Formula	System	Method	Largest persistent d-electron local moment in the paramagnet [Bohr magnetons]	Largest instantaneous d-shell magnetic moment [Bohr magnetons]	Quasiparticle mass enhancement
Mn$_2$AlB$_2$ MAB phase	+2.4% biaxial strain in the (001) plane	PBEsol+DMFT	0.532	1.901	1.678